Computed values

| compound | functional | remark | reaction energy at infinite separation of the adsorbed species [eV] |
|---|---|---|---|
| reaction Mo((CH3)3CN)2(CH3)Cl* → Mo((CH3)3CN)2Cl* + CH3* on Mo(110) | rev-vdW-DF2 | this method puts whole depositions too far uphill; a ligand is bound by another atom than usual | -0.29 |